DFT results

r2SCAN run on intermetallic CaMg2Ag [Cmcm, orthorhombic] finished: R at λ = 450 nm = 77 %, R at λ = 550 nm = 67 %, R at λ = 633 nm = 68 %, R at λ = 650 nm = 70 %
HSE06 run on CaCu2SnS4 (calcium copper tin sulfide) [I-42m, tetragonal] finished: calculated minimum direct band gap = 1.86 eV, calculated fundamental gap including spin–orbit effects = 1.85 eV, calculated E_g^dir (with SOC) = 1.85 eV
r2SCAN+U+rVV10 run on HgVBr2 (mercury vanadium bromide) [P2/c, monoclinic] finished: m_e* along c = 0.25 m₀, electron effective mass along [010] = 0.31 m₀, electron effective mass along a = 1.5 m₀
r2SCAN run on MnCoB2 (manganese cobalt boride) [P21/m, monoclinic] finished: C11 = 496 GPa, C12 = 158 GPa, C13 = 148 GPa, C22 = 495 GPa, C23 = 206 GPa, C33 = 368 GPa
r2SCAN+rVV10 run on MnIrTe4 (manganese iridium telluride) [P2/m, monoclinic] finished: V/N = 25.4 Å^3/atom
r2SCAN+rVV10 run on Y6As3TeSe2 [C2/m, monoclinic] finished: σ_abs/V for a small spherical nanoparticle in water at λ = 400–700 nm = 8.6 μm²/μm³, σ_abs/V for a small spherical nanoparticle in water at λ = 700–1350 nm = 24 μm²/μm³
r2SCAN+U run on AgFe(SeO3)2 [Pna21, orthorhombic] finished: net magnetic moment μ = 0.00 μB per atom
r2SCAN run on Y4PtS2 [Cmcm] finished: bulk modulus B = 82 GPa
r2SCAN run on KAl2VO6 (potassium aluminum vanadium oxide) [C2/c, monoclinic] finished: m_e* (20° from a*) = 6.9 m₀, electron effective mass along [010] = 22 m₀, electron effective mass along a direction 20° from [001] = 25 m₀
r2SCAN+rVV10 run on CuZr4Te8 (copper zirconium telluride) [F-43m, cubic] finished: average QTAIM atomic volume of Cu = 16.6 Å^3, average QTAIM atomic volume of Zr = 15.3 Å^3, average QTAIM atomic volume of Te = 38.7 Å^3
r2SCAN run on Mg2Rh5B2P [P4/mbm, tetragonal] finished: G-modulus = 75.4 GPa, modulus of elasticity in tension = 202 GPa, Poisson's ratio = 0.34, volumetric mass density = 8.27 g cm⁻³, K = 211 GPa, A^U = 0.31
r2SCAN run on BaNiPu2N4 [Cmcm] finished: Ba 5p orbital occupancy per atom = 5.9, mean energy of the filled barium 5p states measured from the Fermi level = -13.03 eV, Ni 3d orbital occupancy per atom = 8.4, mean energy of the filled nickel 3d states measured from the Fermi level = -2.43 eV, Pu 6d orbital occupancy per atom = 1.8, mean energy of the filled plutonium 6d states measured from the Fermi level = -3.31 eV
r2SCAN+rVV10 run on Cs3Bi2PuTe6 (cesium bismuth plutonium telluride) [C2/m, monoclinic] finished: V/N = 40.6 Å^3/atom
r2SCAN+rVV10 run on chromium trioxide [Amm2, orthorhombic] finished: ΔH_f = -1.60 eV atom⁻¹ [lab value: CrO3 (Ama2): formation enthalpy -578 kJ/mol (298 K)]
r2SCAN run on intermetallic Ni14IrPt [Amm2, orthorhombic] finished: total DOS at the Fermi energy calculated with SOC = 1.07 per eV per atom, cohesive energy E_c including the spin-orbit interaction = 4.70 eV atom⁻¹
r2SCAN run on MnCo2Zn2 [R-3m] finished: μ_0M = 1.17 T, degree of spin polarisation at the Fermi energy = -23 %